DFT results

SrPbHfTiO6 (Pmm2) by DFT-r2SCAN (remark: doubtful: it includes the strain energy of another functional's geometry) → energy of mixing from Pb2HfTiO6 and Sr2HfTiO6 in the P4mm structure 3.242 meV/atom